Simulation summary

titanium diboride (TiB2) (space group P6/mmm), bound N–vacancy pair, with the vacancy on the B site,, N at a site neighboring 3 B; DFT-r2SCAN (remark: not checked against measurements); binding energy of interstitial nitrogen to the vacancy excluding ZPE (positive for attraction): 4.88 eV; interstitial N–vacancy binding energy including zero-point energy (positive = attractive): 4.93 eV
diamond cubic Si (space group Fd-3m), In on Si's site next to Pt on Si's site, net spin 1 μB at charge 0 and 0 μB at charge -1; DD-r2SCAN (remark: such values missed their lab check); vertical optical emission energy, conduction band to defect, charge 0 before capture: 0.27 eV; vertical excitation energy from the defect level to the CBM, initial charge state -1: 0.58 eV; vertical photoluminescence energy for hole capture at charge -1: 0.57 eV; optical ionization energy (vertical) for hole detrapping from charge 0: 0.88 eV
amorphous oxide with a metal composition of In:Ga:Zn = 10:1:1, In atom (neighbours O at 2.10, 2.11, 2.13, 2.14 and 2.26 Å; nearest metal In at 3.15 Å; 4.48 Å from the defect) at an O vacancy (charge +1; the missing O was bonded to 2 In and 1 Ga; nearest metals In at 1.8 Å, In at 2.2 Å, Ga at 2.8 Å, In at 3.2 Å and In at 3.5 Å); DFT-r2SCAN (remark: not checked against measurements; a learned potential made the glass; it may ionize in a larger cell; this method's Ga and In couplings were 30 to 70% too small in two measured radicals; the isotropic part lacks core polarization; this form is never the stable one in HSE06); isotropic hyperfine constant A_iso of ¹¹⁵In: 76.2 MHz; principal value of A(¹¹⁵In) with the smallest magnitude: 73.7 MHz; middle eigenvalue of the In-115 hyperfine matrix (ordered by magnitude): 73.8 MHz; principal ¹¹⁵In hyperfine coupling constant of greatest magnitude: 80.9 MHz
amorphous In2O3, O atom (bonded to 4 In; 3.40 Å from the defect) at an O vacancy with one H 2.8 Å away (charge -1; as H on metal; the missing O was bonded to 4 In; the metals nearest to the vacant site are In at 1.8 Å, In at 2.1 Å, In at 2.1 Å, In at 2.6 Å and In at 3.7 Å); LAK on r2SCAN geometries (remark: such values missed their lab check; a learned potential made the glass; it may ionize in a larger cell; metals trap two of the electrons, and in HSE06 such forms are almost never as stable as charge +1; the sign means little, as η is near 1); C_Q (e²qQ/h) of ¹⁷O: -1.78 MHz
(101) surface of α-cristobalite SiO2 with 4.9 Q³ silanols/nm², band of the O-H stretch of hydrogen-bonded OH bonded to Si (one mode per cell) at the reacting site before the step Zr-O-H* + Hf(NMe2)4 → Zr-O-Hf(NMe2)3* + HNMe2 (earlier: ZrCl4 binds at O-H and loses Cl as HCl, then H2O replaces the grafted group's Cl with OH, releasing HCl (three times)), lateral cell size 1.6 nm²; DFT-PBEsol (remark: not checked against measurements; rough, from few k-points); sum of the two in-plane components of the infrared intensity per cell: 1700 km/mol
regular Si-Si bond with added 2 H near the interface of SiO2 on relaxed Si0.5Ge0.5(001), located in Si0.5Ge0.5, interface 2 at a distance of 0.7 Å; DFT-HSE06 (remark: one site in one model; shallow levels aren't counted); defect charge q stable over the whole Si0.5Ge0.5 bandgap: 0.00 e
GaAl7N8 (space group Cm), B substituting for Ga (BGa), ordered phase of the alloy; r2SCAN with HSE06 band edges + a polaron self-interaction correction (remark: the host's gap may be too narrow); (+/0) donor level above the valence band: 0.79 eV; donor ionization energy (+/0): 4.44 eV
gaseous SiH2, name: silylene; binary-encounter-Bethe (BEB) theory on G0W0 levels//ωB97X-D3(BJ) (remark: not checked against measurements); ionization rate constant Kiz for Maxwellian electrons at Te = 2 eV: 2.9e-16 m³/s; ionization rate constant Kiz for Maxwellian electrons at Te = 3 eV: 2e-15 m³/s; ionization rate constant Kiz for Maxwellian electrons at Te = 5 eV: 1.1e-14 m³/s; ionization rate constant Kiz for Maxwellian electrons at Te = 10 eV: 4.6e-14 m³/s
clean Cu(111), surface Cu atom (bonded to 9 Cu, and to Al of the adsorbate; level with the adsorbate-free surface's top heavy atom) beside intact adsorbed AlH3(NEtMe2), at a coverage of 1.14/nm²; RPBE ΔSCF on r2SCAN+rVV10 geometries (remark: its lab check passed, but had no case like this; at best metastable, as a reacted form is lower); binding energy of the Cu 2p3/2 photoemission line (zero at the Fermi level, calibrated using one measured line): 932.71 eV; Cu 2p3/2 core-level shift with respect to the substrate line: -0.10 eV
MgO(111) after surface hydroxylation, with 13.1 OH/nm² in bridging positions, C atom (in C5H7O2, which has no bond to the surface; bonded to O and 2 C; one of 2 alike) of reacted acetylacetone (enol) (split into C5H7O2 (with no bond to the surface) and H (on O)), at a coverage of 1.09/nm²; r2SCAN ΔSCF on r2SCAN+rVV10 geometries (remark: not checked against measurements; other products may be lower); initial-state part of the C 1s shift (relative to C bonded to O and 2 C in gaseous Hacac, C-O 1.25 Å, C-C 1.43 to 1.50 Å): -1.69 eV
the gas-phase protolysis Si(CH3)4 + N2H4 → Si(CH3)3(NHNH2) + CH4; ωB97M-V//ωB97X-D3(BJ) (remark: this method missed its lab check on activation energies); ΔH‡(298 K) relative to separated reactants on the singlet surface: 206.7 kJ mol⁻¹
MoO2Cl2* → MoO2Cl* + Cl* on Mo(321) precovered with 12.6 NH/nm², simulation cell of 1.11 nm² in the surface plane; optB88-vdW//rev-vdW-DF2 (remark: the same calculation in rev-vdW-DF2 missed its lab check on clean surfaces' barriers; the saddle has no imaginary mode on a rigid slab); Ea,app (from the gas-phase reactant): -3.50 eV